At the DFT-PBEsol level, WMo (space group Cmme) (-1.6% biaxial strain in the (001) plane) shows a density of states within about 0.2 eV of the Fermi level of 0.545 states/eV per atom and a mean in-plane stress, positive in tension of -8.967 GPa.
According to DFT-PBE, VNbO4 (space group Cmmm) (+0.5% isotropic strain within the (100) plane) has a density of states within about 0.2 eV of the Fermi level of 0.570 states/eV per atom, a spin polarisation near the Fermi level of 85.83 %, a largest spin moment on one atom of 1.620 μB, an energy relative to the unstrained cell of 0.668 meV/atom and a mean in-plane stress, positive in tension of 2.236 GPa.